Computed values

Q: What does HSE06 with spin–orbit coupling give for electrons in Cs2AgInCl6 double perovskite in Fm-3m?
A: The 600 K Seebeck coefficient when doped to 1e+18 carriers per cubic centimeter is -426 μV K⁻¹, the 600 K Seebeck coefficient when doped to 1e+19 carriers per cubic centimeter is -234 μV K⁻¹ and the 600 K Seebeck coefficient when doped to 1e+20 carriers per cubic centimeter is -81 μV K⁻¹.

Q: What does r²SCAN give for PdCaF4 in I4/mcm?
A: The relative change in cell parameter a (%) for a relative volume change of 1% is 0.40 and the percent c-axis strain at 1% volumetric strain is 0.19.